[DFT (r2SCAN)] monoclinic GaInO4Zn [#10], vacancy–Al complex (V_O–Al_Ga), host with row-type Ga–Zn order, defect in charge state 0 on the O site (neighbors: 2 Ga at 1.88–2.15 Å, 2 Zn at 1.97 Å) (remark: the vacancy's electrons may be shared out unevenly): average net Bader charge of 4 oxygen atoms at a distance of 3.4 Å from the defect centre = -1.30 e, net atomic charge from Bader analysis for one O atom 4.0 Å from the center of the defect = -1.29 e, average net Bader charge of 2 oxygen atoms at a distance of 4.1 Å from the defect centre = -1.28 e
[DFT (r2SCAN)] zircon (O4SiZr), H–H complex (H_i–H_i), charge 0, atom: O with 1 Si at 1.63 Å and 2 Zr at 2.16 to 2.25 Å, 2.2 Å from the defect: ground-state partial charge on oxygen from Bader analysis = -1.48 e, Δq_Bader(O) relative to the pristine bulk = 0.00 e
[DFT (r2SCAN)] monoclinic HfO2 [P21/c], Ti on Hf's site next to a vacancy of O, charge +2, on the O site with 3 Hf at 2.04 to 2.14 Å: net atomic charge from Bader analysis for one O atom 1.9 Å from the center of the defect = -1.27 e, net atomic charge from Bader analysis for one O atom 2.0 Å from the center of the defect = -1.23 e, net atomic charge from Bader analysis for one O atom 2.2 Å from the center of the defect = -1.31 e, net atomic charge from Bader analysis for one O atom 2.3 Å from the center of the defect = -1.33 e, net atomic charge from Bader analysis for one Hf atom 2.8 Å from the center of the defect = 2.62 e, average net Bader charge of 2 oxygen atoms at a distance of 2.9 Å from the defect centre = -1.29 e
[DFT (r2SCAN)] monoclinic HfO2(001) sandwiched between TaC(001) electrodes, O atom (bonded to 3 Hf at 2.06 to 2.14 Å; 5.4 Å into the monoclinic HfO2(001) from the electrode's outer plane) in a stack (remark: one small model of the interface): Bader atomic charge QB(O) in the electronic ground state = -1.35 e, electron gain on the core-hole atom in bands within about 1 eV of the Fermi level = 0.00
[DFT (r2SCAN)] Ru(0001)/a-SiO2/Ru(0001) stack with 1.1 extra O atoms per nm², O atom (bonded to 2 Si at 1.61 to 1.62 Å with an angle of 146°; 2.5 Å from the defect's centre; 3.5 Å into the amorphous SiO2 from the electrode's outer plane) at F on O's site (2.4 Å into the amorphous SiO2 from the electrode's outer plane) in a stack (remark: one small model of the interface): Bader atomic charge QB(O) in the electronic ground state = -1.68 e, electron gain on the core-hole atom in bands within about 1 eV of the Fermi level = 0.00
[r²SCAN on r²SCAN+rVV10 geometries] clean MgO(100), surface O atom (bonded to H and 5 Mg; donating 2 H bonds to O; 0.2 Å above the adsorbate-free surface's top heavy atom) beside reacted acetylacetone (enol) (split into C5H7O2 (on Mg) and H (on O)), surface coverage 0.71 nm⁻² (remark: other products may be lower): Bader effective charge of oxygen in the ground state = -1.56 e, final-state Bader charge of O, including the core-hole charge = -0.95 e
[r²SCAN on r²SCAN+rVV10 geometries] clean α-Al2O3(0001), surface O atom (bonded to 3 Al, and to Zn of the adsorbate; 0.1 Å below the adsorbate-free surface's top heavy atom; one of 2 alike) beside reacted ZnMe2 (split into CH3Zn (on O) and CH3 (on Al)), surface coverage 0.73 nm⁻² (remark: other products may be lower): Bader effective charge of oxygen in the ground state = -1.60 e, final-state Bader charge of O, including the core-hole charge = -0.94 e
[DFT (r2SCAN)] Al3Sc [Pm-3m], O migration by the interstitial mechanism, at the highest saddle for diffusion in three dimensions, O next to 3 Al and 2 Sc: O Bader charge = -1.83 e, oxygen atomic volume V from Bader partitioning = 12.3 Å^3